Simulation summary

DFT-LDA predicts that NaCrSe2 [R-3m] has a computed E_gap of 0.58 eV.
optB88-vdW gives TiHfO4 [I-4m2, no. 119] a computed lowest direct band-gap energy E_dir of 2.520 eV.
r²SCAN gives the (10-10) surface plane of Sn6CuAu5 [P-3m1, no. 164] (3.7 Å thin film) (remark: doubtful: it includes the strain energy of another functional's geometry) a surface formation energy of 0.56 J m-2.
GGA-PBE gives a neutral vacancy on the As sublattice (site 2 of 2) in Ga4PAs2Sb [Pmm2, no. 25] (relative to the pure elements, supercell of 32 atoms) (remark: doubtful: it includes the strain energy of another functional's geometry) an E_f of 2.43 eV.
GGA-PBEsol predicts that NiCoSi2 [Pmc2_1, no. 26] has a volume per atom of 11.6 Å³ per atom.
AM05 predicts that AsP2N5 [Cm] (remark: doubtful: it includes the strain energy of another functional's geometry) has an enthalpy of formation of 0.04 eV atom⁻¹.
GGA-PBEsol gives AlIn2P2Sb [P-3m1, no. 164] a bulk modulus of 75 GPa.
PW91 gives a neutral vacancy on the Pt sublattice in L11 CuPt [R-3m, no. 166] (supercell size: 32 atoms) a density of states within about 0.4 eV of the Fermi energy of 0.533 states/eV per atom.
GGA-PBE gives rocksalt SnS [Fm-3m, no. 225] a maximum zone-centre vibrational frequency of the computational cell of 106.6 cm^-1.
GGA-PBE predicts that the (010) surface of FeB-type HfSi [Pnma] (3.8 Å film) has a mean distance to the closest neighbouring atom of 2.589 Å, a z_max − z_min of the slab's atomic positions of 2.178 Å and a min. internuclear distance of 2.464 Å.
GGA-PBE gives the (010) surface plane of Ga2AsN [Cm, no. 8] (5.3 Å thin film) (remark: doubtful: it includes the strain energy of another functional's geometry) a surface formation energy of 0.73 J m-2.
In the lab, bulk InSe (rhombohedral, R3m) shows a smallest direct gap of 1.35 eV. DFT-LDA gives a 2D slab of monoclinic InSe (2-layer-thick film) a computed lowest direct band-gap energy E_dir of 1.591 eV.
RPBE predicts that the (0001) surface plane of CdMg3 [P6_3/mmc, no. 194] (7.7 Å thin film) has a density of states within about 0.2 eV of the Fermi energy of 0.532 states/eV per atom.
r²SCAN predicts that Al2W3Ti3C4 [P-3m1, no. 164] has a density of states within about 0.4 eV of the Fermi energy of 0.330 states/eV per atom.
GGA-PBEsol gives neutral antisite Mo on the Be sublattice (site 1 of 2) in hexagonal Laves phase MoBe2 (36-atom cell, Be-rich growth conditions) an E_f of 3.34 eV.
GGA-PBEsol gives the (10-11) surface of Sc2O3 [R-3c] (8.8 Å film) an electron affinity of 2.14 eV.
HSE predicts that PbEuTe2 [R-3m, no. 166] has a maximum atom-resolved spin moment of 6.729 μ_B.
r²SCAN predicts that KAgIn2Se4 [I-4] (remark: doubtful: it includes the strain energy of another functional's geometry) has an enthalpy of formation of -0.74 eV atom⁻¹.
GGA-PBE gives Al5PAs4 [P1, no. 1] a lattice parameter a of 4.023 Å, a b-axis lattice constant of 4.024 Å and a cell length c of 16.59 Å.
SevenNet-l3i5+D3(BJ) (machine-learned potential) predicts that ZrHfO4 [P2_1/m, no. 11] has an enthalpy of formation of -3.48 eV atom⁻¹.
GGA-PBE gives NaLiMgC2O6 [R3] a total (electronic + ionic) dielectric constant of 7.6.
PBE+D3(BJ) predicts that a neutral H interstitial in 1T-HfS2 [P-3m1] (27-atom cell) has a displacement d_max of the most displaced host atom of 0.119 Å.
GGA-PBE predicts that the (100) surface plane of Mg3F2Br4 [I4/mmm, no. 139] (15.7 Å thin film) has a surface formation energy of 0.10 J m-2.
GGA-PBEsol gives In at the Al position in layered hexagonal AlN [P6_3/mmc, no. 194] (1 in every 16 substituted) a substitution energy E_sub of 4.27 eV.